Calculated properties

| Compound | System | Theory | Remark | Result |
|---|---|---|---|---|
| model SiOCH: methylated a-SiO2, 2.8 Si-CH3 nm⁻², 1.4 OH nm⁻² | reaction O-H* + Ru(EtCp)2 → O-Ru(EtCp)* + EtCpH (Ru(EtCp)2 = bis(ethylcyclopentadienyl)ruthenium), 1.45 nm² cell, gas at 10 Pa | transition-state theory on r²SCAN+rVV10 | this method missed its lab check on sticking probabilities; a higher saddle may lie on the way; one patch of a glass that a learned potential made; the slab may have a lower form | Ea(from adsorbed state, 250 °C) in the Arrhenius rate law 1.89 eV; log10(A / s⁻¹) for the reaction from the adsorbed state at 250 °C 12.2; log10 of the rate constant from the adsorbed state in s⁻¹ at 250 °C -6.0; log10 of the backward rate constant (s⁻¹) at 250 °C 6.0; log10 of the forward rate per site in s⁻¹ at 250 °C, ignoring the reverse reaction -12.1 |
| clean (0001) surface of ruthenium | reaction RuO4 → RuO3* + O* at a full inhibitor layer of 3-hexyne (bound by hexyne → C6H9* + ½ H2; 3.2 per nm²), less one molecule per cell,, 1.57 nm² cell, gas at 10 Pa | transition-state theory on optB88-vdW//r²SCAN+rVV10 | not checked against measurements; from a constrained structure, not a true saddle; with estimated vibrations | Ea(from adsorbed state, 250 °C) in the Arrhenius rate law 0.46 eV; log10 of the rate constant from the adsorbed state in s⁻¹ at 250 °C 8.8; log10 of the fraction of impinging molecules that react at 250 °C 0.0 |
| amorphous HfO2 with 6.7 OH/nm² | reaction O-H* + Ru(EtCp)2 → O-Ru(EtCp)* + EtCpH (Ru(EtCp)2 = bis(ethylcyclopentadienyl)ruthenium) at a full inhibitor layer of (dimethylamino)trimethylsilane (bound by SiMe3(NMe2) + H* → SiC3H9* + C2H7N; 2.5 per nm²), 1.19 nm² cell, gas at 10 Pa | transition-state theory on ωB97M-V//r²SCAN+rVV10 | not checked against measurements; an unconfirmed saddle; one patch of a glass that a learned potential made; with estimated vibrations | Ea(from adsorbed state, 250 °C) in the Arrhenius rate law 3.26 eV; log10 of the rate constant from the adsorbed state in s⁻¹ at 250 °C -18.9; log10 of the fraction of impinging molecules that react at 250 °C -28.2 |
| OH-covered Cu2O(100) (5.6 bridging OH per nm²), a model for native Cu oxide | reaction O-H* + HfCl4 → O-HfCl3* + HCl at a full inhibitor layer of (dimethylamino)trimethylsilane (bound by SiMe3(NMe2) + H* → SiC3H9* + C2H7N; 2.8 per nm²), less one molecule per cell,, 1.43 nm² cell, gas at 10 Pa | transition-state theory on optB88-vdW//r²SCAN+rVV10 | not checked against measurements; with estimated vibrations | Ea(from adsorbed state, 250 °C) in the Arrhenius rate law 1.11 eV; log10 of the rate constant from the adsorbed state in s⁻¹ at 250 °C 2.5; log10 of the backward rate constant (s⁻¹) at 250 °C 10.9; log10 of the fraction of impinging molecules that react at 250 °C -0.4 |
| amorphous Si2N2O with surface coverages of 1.7 nm⁻² for NH2, 3.4 nm⁻² for OH and 3.4 nm⁻² for NH | reaction O-H* + Hf(NMe2)4 → O-Hf(NMe2)3* + HNMe2 (with further changes of bonds; Hf(NMe2)4 = tetrakis(dimethylamido)hafnium), 1.18 nm² cell, gas at 10 Pa | transition-state theory on rev-vdW-DF2//r²SCAN+rVV10 | this method missed its lab check on sticking probabilities; crowded by its periodic images; its edge-sharing tetrahedra may be unusually reactive; one patch of a glass that a learned potential made; the adsorbed molecule has a nearly broken bond; the slab has a lower form; with estimated vibrations | Ea(from adsorbed state, 250 °C) in the Arrhenius rate law 0.08 eV; log10 of the rate constant from the adsorbed state in s⁻¹ at 250 °C 10.6 |
| clean (110) surface of tungsten | reaction Zr(NMe2)4 → C8H23N4Zr* + H* (by C-H scission; Zr(NMe2)4 = tetrakis(dimethylamido)zirconium) at a full inhibitor layer of (dimethylamino)trimethylsilane (bound by SiMe3(NMe2) → SiC5H14N* + ½ H2; 2.0 per nm²), less one molecule per cell,, 1.48 nm² cell, gas at 10 Pa | transition-state theory on optB88-vdW//r²SCAN+rVV10 | not checked against measurements; other bonds change too; with estimated vibrations | Ea(from adsorbed state, 250 °C) in the Arrhenius rate law 0.58 eV; log10 of the rate constant from the adsorbed state in s⁻¹ at 250 °C 7.5; log10 of the backward rate constant (s⁻¹) at 250 °C 1.9; log10 of the fraction of impinging molecules that react at 250 °C 0.0 |
| amorphous Al2O3 with 7.2 F per nm² | reaction Ru(tmm)(CO)3 → Ru(tmm)(CO)2* + CO (Ru(tmm)(CO)3 = tricarbonyl(trimethylenemethane)ruthenium), 1.11 nm² cell, gas at 10 Pa | transition-state theory on rev-vdW-DF2//r²SCAN+rVV10 | this method missed its lab check on sticking probabilities; one patch of a glass that a learned potential made; the slab has a lower form | Ea(from adsorbed state, 250 °C) in the Arrhenius rate law 1.64 eV; log10 of the rate constant from the adsorbed state in s⁻¹ at 250 °C -2.8; log10 of the backward rate constant (s⁻¹) at 250 °C 10.8; log10 of the fraction of impinging molecules that react at 250 °C -12.4 |
| a-Si3N4 with an areal density of 4.3 per nm² for NH2 and 4.3 per nm² for NH | reaction NH2* + ethanedithiol → C2H5S2* + NH3 (ethanedithiol = 1,2-ethanedithiol), 1.16 nm² cell, gas at 10 Pa | transition-state theory on HSE06-D3(BJ)//r²SCAN+rVV10 | r2SCAN+rVV10 missed its lab check on sticking probabilities; a higher saddle may lie on the way; its edge-sharing tetrahedra may be unusually reactive; one patch of a glass that a learned potential made; the saddle covers only part of the step; the slab has a lower form | Ea(from adsorbed state, 250 °C) in the Arrhenius rate law 0.96 eV; log10 of the rate constant from the adsorbed state in s⁻¹ at 250 °C 1.8; log10 of the backward rate constant (s⁻¹) at 250 °C 12.2; log10 of the fraction of impinging molecules that react at 250 °C -6.9 |
| amorphous TiO2 with 4.1 OH/nm² | reaction [C2H5O]* + Ru(tmm)(CO)3 → [C2H5O]Ru(tmm)(CO)2* + CO (Ru(tmm)(CO)3 = tricarbonyl(trimethylenemethane)ruthenium) at a full inhibitor layer of ethanol (bound by EtOH + OH* → C2H5O* + H2O; 4.1 per nm²), less one molecule per cell,, 1.46 nm² cell, gas at 10 Pa | transition-state theory on r²SCAN+rVV10 | not checked against measurements; an unconfirmed saddle; one patch of a glass that a learned potential made; with estimated vibrations | Ea(from adsorbed state, 250 °C) in the Arrhenius rate law 1.59 eV; log10(A / s⁻¹) for the reaction from the adsorbed state at 250 °C 12.6; log10 of the rate constant from the adsorbed state in s⁻¹ at 250 °C -2.7; log10 of the backward rate constant (s⁻¹) at 250 °C 5.9; log10 of the fraction of impinging molecules that react at 250 °C -15.3 |
| clean (111) surface of copper | reaction Ru(EtCp)2 → C14H17Ru* + H* (by C-H scission; Ru(EtCp)2 = bis(ethylcyclopentadienyl)ruthenium) at a full inhibitor layer of 2,2,6,6-tetramethyl-3,5-heptanedione (enol) (bound by Hthd → C11H19O2* + ½ H2; 1.3 per nm²), less one molecule per cell,, 1.48 nm² cell, gas at 10 Pa | transition-state theory on rev-vdW-DF2//r²SCAN+rVV10 | not checked against measurements; an unconfirmed saddle; the inhibitors move aside, over an unknown barrier; with estimated vibrations | Ea(from adsorbed state, 250 °C) in the Arrhenius rate law 1.47 eV; log10 of the rate constant from the adsorbed state in s⁻¹ at 250 °C -0.3; log10 of the fraction of impinging molecules that react at 250 °C -10.0 |
| clean (110) surface of molybdenum | reaction MoO2Cl2 → MoO2Cl* + Cl* at a full inhibitor layer of ethanethiol (bound by EtSH → C2H5S* + ½ H2; 5.9 per nm²), less one molecule per cell,, 1.54 nm² cell, gas at 10 Pa | transition-state theory on optB88-vdW//r²SCAN+rVV10 | not checked against measurements; from a constrained structure, not a true saddle; the adsorbed precursor is ionized, so this holds only at about one per cell; the rate leaves out the wait in a deeper state, so may be far too fast; the top may be a constrained point on the way into the layer; with estimated vibrations | Ea(from adsorbed state, 400 °C) in the Arrhenius rate law 0.00 eV; log10 of the rate constant from the adsorbed state in s⁻¹ at 400 °C 12.2 |